Simulation summary

compound	space group	case	theory	remark	result	observed
Ru$_2$CuAl$_3$	P4/mmm	neutral Al on the Cu site, 24-atom cell	DFT (PBEsol)	-	mean radial displacement of the defect's first coordination shell (positive outward) 0.023 Å; largest host-atom relaxation distance 0.115 Å	-
CaMg$_2$Hf$_9$N$_3$	P-3m1	-	LAK	-	near-Fermi-level density of states (DOS, window half-width ≈ 0.4 eV) 0.564 states/eV per atom	-
Ga$_3$As$_2$Sb	Cmc2$_1$	(110) surface, 8.1 Å film	HSE06 hybrid DFT	-	avg. NN distance r$_{NN}$ 2.463 Å; extent of the slab's atomic coordinates along the surface normal 7.522 Å; minimum nearest-neighbour distance 2.404 Å	-
4H-silver	-	(11-20) surface, 5.7 Å film	HSE06 hybrid DFT	doubtful: it includes the strain energy of another functional's geometry	E$_{surf}$ 0.94 J/m2	Ag (Fm-3m): mean surface energy = 1.14 J/m²
chalcopyrite cadmium silicon phosphide	-	-	DD-r²SCANH	-	calculated largest energy gap near the Fermi level 2.086 eV; calculated ε(lowest unoccupied) − ε(highest occupied) 2.086 eV	band gap = 2.2 eV (chalcopyrite, 0 K)
Pt$_2$Bi$_3$Te	P-3	Pb on the Pt site (next to 6 Bi), 1 in 12	vdW-DF3-opt1	-	near-Fermi-level density of states (DOS, window half-width ≈ 0.4 eV) 0.476 states/eV per atom	-
Hf$_2$ZrIr$_9$	P4/mmm	-	vdW-DF-C09	-	near-Fermi-level density of states (DOS, window half-width ≈ 0.4 eV) 0.747 states/eV per atom	-
Ca$_2$AuGe$_2$	C2/m	(010) surface, 6.6 Å film	DFT (PBEsol)	-	work function Φ 3.70 eV	-